First-principles data

1. Th3NiAs6 in P21/m: r²SCAN E_form -1.12 eV/atom
2. Rb3PS4 in Pnma: HSEsol E_form -1.12 eV/atom